gaseous Mo(NtBu)Cl⁻, anion of: (tert-butylimido)chloromolybdenum by ωB97M-V//ωB97X-D3(BJ) → ground-state 2S + 1 value 3
NH2* on PhEt-covered Mo(110) (1.7 PhEt nm⁻²), 1.75 nm² cell, PhEt: ethylbenzene by r2SCAN+rVV10//rev-vdW-DF2 (remark: the same calculation in rev-vdW-DF2 missed its lab check on clean surfaces; the search may have missed a lower arrangement of the layer; the clean surface's cell may differ in width) → change in E_ads with respect to the pristine surface (positive = less strongly bound) 0.12 eV
the reaction Ni(iPr-amd)2* → Ni(CH3CH(CH3)NC(CH2)NCH(CH3)CH3)(iPr-amd)* + H* on Ni/Si-terminated NiSi(111), iPr-amd: N,N'-diisopropylacetamidinate by harmonic transition-state theory on rev-vdW-DF2 (remark: this method missed its lab check on barriers) → log10(k_f/s⁻¹) at 200 °C 1.2, log10(k_f/s⁻¹) at 300 °C 3.1, log10(k_f/s⁻¹) at 400 °C 4.5, 300 °C reverse rate constant per site at unit coverages, log10(k/s⁻¹) -6.0, common logarithm of the reaction probability per molecule striking the surface from the gas at 300 °C 0.0
t-phase HfO2 (P42/nmc) with 6.25% La (cation-site basis) and 1.56% compensating O vacancies (O-site basis), clamped to the polar phase's (111) plane at -3% biaxial strain, in its own lowest orientation, one quasi-random Hf30La2O63 cell by r²SCAN (remark: the same calculation in r2SCAN+rVV10 missed its lab check; the tetragonal cell is distorted, and is tetragonal only on average) → tr(ε^S)/3 (static, relative) 33.1, static ε^S_33 in the film frame, fourfold axis at ~55° to the film normal 40.9, smallest principal value of ε_r^S (static) 26.3, intermediate principal static dielectric constant at constant strain 28.5, highest principal component of the static clamped-strain permittivity 44.5
Ti at the coincidence interface of Rh(111) with Ti-terminated TiN(111), one solute atom per 1.00 nm², matched at 16:13 surface cells, rotated by 13.9°, TiN strained by -0.4% and -0.4% by RPBE (remark: not checked against measurements; an idealized interface, with no sites tried inside the TiN) → lowest segregation energy, referenced to a substitutional site in bulk Rh (negative values favour segregation) 0.13 eV
amorphous In-Zn oxide (In:Zn = 1:1), O atom (bonded to 3 In and 1 Zn at 2.19 to 2.26 Å), defect-free, quenched sample 2 by HSE06 on r2SCAN geometries (remark: such values missed their lab check; a learned potential made the glass) → ¹⁷O NMR quadrupolar coupling parameter C_Q -2.78 MHz
GaN [P63mc], periodically ordered alloy containing 1 In_Ga per 4 Ga lattice sites, wurtzite structure, neutral Ga3InN4 cell of symmetry P3m1, In fills whole (0001) planes, in tension along [0001], other stresses relaxed by r²SCAN → tensile Cauchy stress σ at a strain of 1% 3.22 GPa, tensile Cauchy stress σ at a strain of 2.5% 8.01 GPa, tensile Cauchy stress σ at a strain of 5% 15.7 GPa, tensile Cauchy stress σ at a strain of 7.5% 22.5 GPa, tensile Cauchy stress σ at a strain of 10% 28.0 GPa, tensile Cauchy stress σ at a strain of 12.5% 31.5 GPa
atom of arsenic in place of silicon at the coincidence boundary between Si-terminated (111) CoSi2 and N-terminated (0001) TaN of the WC structure type, substituting on the most open Si site, one solute atom per 0.86 nm², matched at 7:12 surface cells, rotated by 10.9°, TaN strained by -2.2% and -2.2% by r²SCAN (remark: not checked against measurements; an idealized interface, with no sites tried inside the TaN; a lower structure may exist; the clean interface may be only metastable) → E_seg relative to a substitutional site in bulk CoSi2 (negative if bound) -0.27 eV
decomposition of surface-bound BHF to surface-bound BH and fluorine adatom on Ir(211) by harmonic transition-state theory on r2SCAN+rVV10//rev-vdW-DF2 (remark: the same calculation in rev-vdW-DF2 missed its lab check on barriers) → log10(k_f/s⁻¹) at 200 °C 3.8, log10(k_f/s⁻¹) at 300 °C 5.3, log10(k_f/s⁻¹) at 400 °C 6.3, 300 °C reverse rate constant per site at unit coverages, log10(k/s⁻¹) 2.3
Cu [Fm-3m], v_{Cu}, in a larger cell of 256 sites by GGA-PBEsol (remark: the same calculation in r2SCAN missed its lab check on diffusion in compounds, but not in pure metals) → formation energy 1.26 eV
gas-phase reaction Sn(NHMe)4 → Sn(NHMe)3 + NHMe by PBE0-D3(BJ) → Sn-N internuclear distance to the outgoing ligand in the undissociated reactant 2.019 Å, Σ(Wiberg-Mayer bond orders) to the leaving ligand 0.80, relaxed stretching force constant of the bond being broken 264 N/m, q_Bader(leaving ligand) in the reactant -0.54 e, electronic dissociation energy to unrelaxed fragments 292 kJ mol⁻¹
Ni2Si2Zr [I4/mmm], r2SCAN structure by HSE → ballistic-limit conductance per cross-sectional area, current crossing the (001) plane 0.907 ×10¹⁵ S/m², ballistic-limit conductance per cross-sectional area, current crossing the (100) plane 0.691 ×10¹⁵ S/m², ballistic-limit conductance per cross-sectional area, current crossing the (110) plane 0.665 ×10¹⁵ S/m², ballistic-limit conductance per cross-sectional area, current crossing the (101) plane 0.734 ×10¹⁵ S/m², ballistic-limit conductance per cross-sectional area, current crossing the (111) plane 0.676 ×10¹⁵ S/m²